DFT results

1. Ru(cymene)(tmm) adsorbed on Ru(0001) precovered with 3.8 NH per nm², 1.59 nm² cell, cymene: p-cymene, tmm: trimethylenemethane: rev-vdW-DF2 shortest interfacial C–Ru bond, adsorbate C to surface Ru 2.26 angstrom, d_max(Ru-C) within the adsorbate 2.36 angstrom, longest intra-adsorbate C-C bond length 1.53 angstrom